When the Mn<sub>5</sub>Si<sub>2</sub>(001) surface [#92] (top layer MnSi, then 2 Mn, MnSi and 2 Mn) is calculated with DFT (r2SCAN), the γ<sub>avg</sub> is 1.75 J/m^2 and the mean direction-averaged surface stress (tensile positive) is 0.3 N/m.

When the A15 Nb<sub>3</sub>Ga(100) surface (top layer Nb<sub>2</sub>Ga, then Nb and, on the other side, top layer Nb, then Nb<sub>2</sub>Ga) is calculated with DFT (r2SCAN), the γ<sub>avg</sub> is 2.16 J/m^2 and the mean direction-averaged surface stress (tensile positive) is 2.5 N/m.